Calculated properties

At the r2SCAN meta-GGA level, tetragonal La2N5PTh (I4/mcm) shows a mean La Bader volume of 17.2 Å3, a mean Th Bader volume of 19.2 Å3, a mean P Bader volume of 3.5 Å3 and a mean N Bader volume of 13.8 Å3. According to r2SCAN meta-GGA, orthorhombic Ca2Ga4Pd3 (Fmmm) has a mean Ca Bader volume of 13.9 Å3, a mean Pd Bader volume of 20.2 Å3 and a mean Ga Bader volume of 20.5 Å3. At the r2SCAN meta-GGA level, monoclinic Ca2O8Sn3 (C2/m) shows a mean Ca Bader volume of 12.8 Å3, a mean Sn Bader volume of 10.1 Å3 and a mean O Bader volume of 15.5 Å3. At the r2SCAN meta-GGA level, tetragonal AgBaNiP (P4/nmm) shows a mean Ba Bader volume of 27.5 Å3, a mean Ni Bader volume of 12.1 Å3, a mean Ag Bader volume of 27.1 Å3 and a mean P Bader volume of 22.0 Å3. According to r2SCAN meta-GGA, orthorhombic Al5AuV6 (Immm) has a mean V Bader volume of 13.4 Å3, a mean Au Bader volume of 26.2 Å3 and a mean Al Bader volume of 14.1 Å3. According to r2SCAN meta-GGA, Cu2CdSiS4 (Pmn21) has a mean Cu Bader volume of 13.9 Å3, a mean Cd Bader volume of 19.1 Å3, a mean Si Bader volume of 6.1 Å3 and a mean S Bader volume of 25.0 Å3. At the r2SCAN meta-GGA level, orthorhombic indium oxide (Pbcn) shows a mean In Bader volume of 11.9 Å3 and a mean O Bader volume of 12.7 Å3. At the r2SCAN meta-GGA level, rhombohedral Cl6Li2NaTl (R3) shows a mean Na Bader volume of 9.2 Å3, a mean Li Bader volume of 3.8 Å3, a mean Tl Bader volume of 17.9 Å3 and a mean Cl Bader volume of 31.7 Å3.